First-principles data

Ga2Al5As5Sb2 (space group Cm), Be substituting for Al (site 1 of 5), 1 in 15 / DFT (PBEsol) / calculated widest gap near the Fermi level: 0.347 eV / calculated gap between filled and empty levels: 0.000 eV
trigonal Ga3PAs2 (space group P3m1), neutral Va_As defect (site 2 of 2), 24-atom cell / DFT (PBE) (remark: doubtful: the moment doesn't fit the electron count, so bands are partly filled on this k-mesh) / calculated gap between filled and empty levels: 0.000 eV
ZrPtS2Te2 (space group Pm), sheet, 1 layer / DFT (LDA) (remark: doubtful) / work function: 4.64 eV
trigonal SnSi2Ge3(11-20) surface (space group P3m1), 4.0 Å film, hydrogen-capped / DFT (PBEsol) / distance between the film's outermost nuclei other than H: 2.179 Å / shortest distance between two atoms other than H: 2.379 Å